ZnAu<sub>4</sub>Nb (P4/mmm) was studied in r²SCAN, where its reflectance at a wavelength of 450 nm equals 53 %, its reflectance at a wavelength of 550 nm equals 55 %, its reflectance at a wavelength of 633 nm equals 62 % and its reflectance at a wavelength of 650 nm equals 65 %. NbTiAs<sub>2</sub> (P-3m1) was studied in r²SCAN, where its bulk modulus equals 129 GPa. Within r2SCAN+U+rVV10, RhCo<sub>2</sub>CsCl<sub>8</sub> (R-3) is found to have a ⟨μ<sub>spin</sub>(Co)⟩ including induced moments of 3 μB. Within r²SCAN, PbCdKRb (Ama2) is found to have a V<sub>zz</sub>(Rb) of -2.29 ×10²¹ V/m², an EFG asymmetry (Rb) of 0.58, a magnitude of e²qQ/h at the Rb site of 7.39 MHz, a highest pure quadrupole resonance frequency of rubidium of 3.89 MHz, a V<sub>zz</sub>(K) of -0.93 ×10²¹ V/m² and an EFG asymmetry (K) of 0.51. Within HSE06, As<sub>2</sub>TeSe<sub>6</sub> (C2/m) is found to have a computed bandgap energy of 0.00 eV. HfPdIn (P-62c) was studied in r²SCAN, where its ⟨ε<sub>2</sub>^inter⟩ (800–2500 nm) equals 29. Within r2SCAN+rVV10, Cs<sub>4</sub>GeSiS<sub>6</sub> (Cm) is found to have a V<sub>zz</sub>(Ge) of -9.38 ×10²¹ V/m², an EFG asymmetry (Ge) of 0.78, a magnitude of e²qQ/h at the Ge site of 44.4 MHz, a highest pure quadrupole resonance frequency of germanium of 7.03 MHz, a V<sub>zz</sub>(Si) of -3.62 ×10²¹ V/m² and an EFG asymmetry (Si) of 0.85. PuLaCs<sub>2</sub>Se<sub>4</sub> (P2/m) was studied in r2SCAN+rVV10, where its electron effective mass along [010] equals 3.1 mₑ and its electron effective mass at 13° from [101] equals 39 mₑ. La2MnIr3 (R-3m) was studied in r²SCAN, where its DOS at E<sub>F</sub> equals 0.63 per eV per atom. Cu<sub>3</sub>Zr<sub>2</sub> (P4/nmm) was studied in r²SCAN, where its real part of the relative permittivity at 633 nm equals 3.2 and its Im(ε) at 633 nm equals 24. VIn<sub>2</sub>Br<sub>6</sub> (R3) was studied in r2SCAN+U+rVV10, where its E(VB) − E(VB−1) in the spin channel of the valence-band maximum equals 0.01 eV. Within r2SCAN+rVV10, NpScAgSe<sub>4</sub> (Imma) is found to have an Ag 4d PDOS per atom integrated over occupied states of 9.8, a mean energy of the filled silver 4d states measured from the valence band edge of -2.97 eV, a Sc 3d PDOS per atom integrated over occupied states of 1.6, a Np 6d PDOS per atom integrated over occupied states of 2.3, a Np 5f PDOS per atom integrated over occupied states of 4.0 and a mean energy of the filled neptunium 5f states measured from the valence band edge of -0.69 eV. Al<sub>2</sub>SbP (P-4m2) was studied in r2SCAN+rVV10, where its incompressibility equals 71 GPa. Rh<sub>5</sub>Ge<sub>3</sub> (Pbam) was studied in r²SCAN, where its unscreened plasma frequency equals 2.52 eV, its rms Fermi velocity ⟨v_F²⟩^(1/2) equals 2.37 ×10⁵ m/s, its interconnect figure of merit ρλ equals 20.1 ×10⁻¹⁶ Ω m², its lowest Drude plasma frequency equals 1.98 eV, its highest plasma frequency ω<sub>p</sub> in any direction equals 2.83 eV and its ρ × λ (best axis) equals 16.2 ×10⁻¹⁶ Ω m². Within r2SCAN+rVV10, Bi<sub>2</sub>Sc (I4/mmm) is found to have a real part of the relative permittivity at 633 nm of -5.4 and an Im(ε) at 633 nm of 21. Ra<sub>2</sub>MgB<sub>2</sub>O<sub>6</sub> (R-3m) was studied in r²SCAN, where its computed lowest direct energy gap with spin–orbit effects equals 5.13 eV. Within r2SCAN+rVV10, VSe<sub>3</sub> (P2<sub>1</sub>/m) is found to have a m<sub>e</sub>* of 0.83 mₑ. Within r2SCAN+rVV10, copper indium ditelluride (Pmn2<sub>1</sub>) is found to have a bandgap calculated with spin–orbit coupling (SOC) of 0.00 eV. In experiments on CuInTe2 (chalcopyrite, I-42d), the band gap is 0.95 eV (298 K). Within r2SCAN+U, ScNiTeO<sub>6</sub> (P4<sub>2</sub>nm) is found to have a conduction-band density-of-states effective mass of 15 mₑ, an effective density of states at the conduction band edge at 300 K of 1.5e+21 cm^-3, a ΔE to next CB (same spin) of 0.00 eV, a m<sub>h</sub> of 1.9 mₑ, an effective hole mass for density of states calculations of 1.9 mₑ and an effective density of states in the valence band at 300 K of 6.5e+19 cm^-3. Within r2SCAN+rVV10 shifted to the HSE06 gap, CdCaCs<sub>2</sub>I<sub>6</sub> (P-3m1) is found to have an E<sub>onset</sub> (direct absorption, α = 1/μm) of 3.46 eV, a computed absorption threshold measured from the band-gap energy of 0.23 eV, an E<sub>onset</sub> (direct absorption, α = 10/μm) of 4.31 eV, an α<sub>dir</sub>(589 nm) of 0.00 per μm and a photovoltaic efficiency limit of a 0.5 μm film from direct optical transitions of 1.4 %. Within r2SCAN+rVV10, Tb<sub>2</sub>PmNa<sub>3</sub>Te<sub>6</sub> (C2/m) (remark: 4f levels left out) is found to have an energy above the hull (EAH) of 1 meV/atom, a ρ<sub>calc</sub> of 5.68 g/cc and an E<sub>form</sub> (SOC) of -1.562 eV atom⁻¹. Within r²SCAN, Zn<sub>4</sub>Au<sub>3</sub>Mn (I4/mmm) is found to have a spectral extent of optical hyperbolicity of 0.00 eV and a ⟨ε<sub>2</sub>^inter⟩ (800–2500 nm) of 22. Within r²SCAN, Sc5Pt4Al (P4/mmm) is found to have a spectral extent of optical hyperbolicity of 0.00 eV and a ⟨ε<sub>2</sub>^inter⟩ (800–2500 nm) of 27. Within r²SCAN, Y2RuCu (Fm-3m) is found to have an interband contribution to ε<sub>2</sub> at 0.5 eV of 15, an interband contribution to ε<sub>2</sub> at 0.75 eV of 40, an interband contribution to ε<sub>2</sub> at 1 eV of 43, an interband contribution to ε<sub>2</sub> at 1.25 eV of 26, an interband contribution to ε<sub>2</sub> at 1.5 eV of 20 and an interband contribution to ε<sub>2</sub> at 2 eV of 15. Ag<sub>2</sub>CsBr<sub>2</sub>Cl (Cmcm) was studied in r2SCAN+rVV10, where its conduction-band density-of-states effective mass equals 0.38 mₑ, its effective density of states at the conduction band edge at 300 K equals 5.9e+18 cm^-3, its energy distance from the lowest conduction band to the next equals 1.78 eV, its m<sub>h</sub> equals 4.5 mₑ, its effective hole mass for density of states calculations equals 6.3 mₑ and its effective density of states in the valence band at 300 K equals 4e+20 cm^-3. Within r²SCAN, Sn<sub>2</sub>GaZn<sub>2</sub>Ag<sub>7</sub> (Cmmm) is found to have a volume-normalized absorption cross section of a small nanosphere in water (400–700 nm) of 16 μm²/μm³ and a volume-normalized absorption cross section of a small nanosphere in water (700–1350 nm) of 2.2 μm²/μm³. GaIr<sub>2</sub>CaSi (P4/nmm) was studied in r²SCAN, where its NN Ir–Si separation equals 2.36 Å, its NN Ir–Ga separation equals 2.53 Å and its NN Ca–Ir separation equals 3.11 Å. La2Ni3AuSi4 (P-4m2) was studied in r²SCAN, where its Fermi-level DOS including spin-orbit effects equals 0.46 per eV per atom. PdTaP<sub>2</sub> (Pnma) was studied in r²SCAN, where its NN Pd–P separation equals 2.42 Å and its NN Ta–P separation equals 2.54 Å. Hf3Cu (P4/mmm) was studied in r²SCAN, where its mean Bader charge on hafnium atoms equals 0.42 e and its mean Bader charge on copper atoms equals -1.25 e. Pd<sub>4</sub>Hf<sub>3</sub>P<sub>3</sub> (Pnma) was studied in r²SCAN, where its ⟨ε<sub>2</sub>^inter⟩ (800–2500 nm) equals 27. VMnIrAl (F-43m) was studied in r²SCAN, where its NN Mn–Al separation equals 2.55 Å, its NN V–Ir separation equals 2.55 Å and its NN V–Mn separation equals 2.55 Å.